DFT results

When Ba4Ag3Ge20 [Pm-3n] is calculated with r²SCAN+rVV10, the cohesive energy is 4.00 eV per atom. When D03 Fe3Ga [Fm-3m] is calculated with r²SCAN+rVV10, the cohesive energy is 4.52 eV per atom.